First-principles data

formula	system	method	remark	RA_doped − RA_clean [fΩ m²]	Sharvin-corrected specific resistance [fΩ m²]	mean probability of electron backscattering at the interface [%]	Landauer G/A [×10¹⁵ S/m²]
B at the grain boundary of a Σ13 (510)[001] symmetric tilt bicrystal of bcc Mo	interstitial occupancy, solute areal density of 1.32×10¹⁴ cm⁻²	PBEsol + Landauer transport	the same calculation in r2SCAN missed its lab check on pure metals' clean boundaries; may not be converged	-0.027	0.532	40.4	0.7582
Ti at the (10-11)[1-210] symmetric tilt grain boundary in hcp Ru	substituting for Ru, 2.53 solute atoms per nm²	r2SCAN + Landauer transport	this method missed its lab check on pure metals' clean boundaries; may not be converged	0.15	0.434	41.4	0.9532
interstitial C at the asymmetric 52.2° grain boundary (3 -4 0)/(2 -11 10) (Σ75) in fcc Cu	site ranked 10 of 70 from the most stable by a learned potential, 1.04 solute atoms per nm²	LAK + Landauer transport	the same calculation in r2SCAN missed its lab check on pure metals' clean boundaries	0.059	0.260	23.3	0.8946